DFT results

According to r²SCAN+rVV10, Rb₁₂KO₇ (R3̄, No. 148) has an O 2p partial density of states at the Fermi level per eV per O atom of 1.31.
At the r²SCAN+rVV10 level, Ga2TeS2 (Cc) shows an average partial charge on gallium by Bader partitioning of 1.10 e, an average partial charge on tellurium by Bader partitioning of -0.42 e and an average partial charge on sulfur by Bader partitioning of -0.88 e.
According to r2SCAN, Ti4IrAg (P4/mmm) has a density of states at the Fermi level of 0.51 per eV per atom.
According to r²SCAN+U, Cs₃PuBr₆ (P2₁/c, No. 14) has a magnetic polarization J of 0.13 T.
At the r2SCAN level, GaOF (P4₁2₁2, No. 92) shows a C11 of 82.8 GPa, a C12 of 65.7 GPa, a C13 of 124 GPa, a C33 of 349 GPa, a C44 of 57.5 GPa and a C66 of 23.5 GPa.
According to r2SCAN, Sc₃AuAl₃Sn₂ (P6̄2m, No. 189) has an enthalpy of formation of -0.59 eV/atom.
According to r²SCAN + SOC, Cs₂Sn(IO₃)₆ (R3̄, No. 148) has a spin splitting of the valence band of 0.00 meV, an α (VB spin splitting) of 0.00 eV Å, a spin splitting of the conduction band of 0.00 meV and a SOC-induced spin-splitting parameter α (conduction band) of 0.00 eV Å.
According to r2SCAN, MoCrCo (Imma, No. 74) has a magnitude of the Cr quadrupole coupling constant of 6.79 MHz, a highest NQR transition frequency for Cr of 3.49 MHz, a principal component of the electric field gradient at the cobalt site of 2.56 ×10²¹ V/m², a Co quadrupolar asymmetry parameter ηQ of 0.85, a magnitude of the Co quadrupole coupling constant of 26.0 MHz and a highest NQR transition frequency for Co of 5.15 MHz.